With r2SCAN, we obtain for cubic perovskite BaTiO$_3$ ((001) plane strained biaxially by +1.2%) an energy relative to the unstrained cell of 3.509 meV/atom and a mean in-plane stress, positive in tension of 3.920 GPa. Calculations on SnGe (P63/mmc) with rev-vdW-DF2 (remark: doubtful: it relaxed to a cell whose proportions differ from the given one's by over 8%) yield a density of states within about 0.2 eV of the Fermi level of 0.587 states/eV per atom, a mean Fermi velocity of 9.763 10⁵ m/s, a shear modulus (Hill average) of 14.25 GPa, a Young's modulus (Hill average) of 38.99 GPa, an energy relative to the wurtzite structure of 117.3 meV/atom and a Poisson's ratio (Hill average) of 0.368.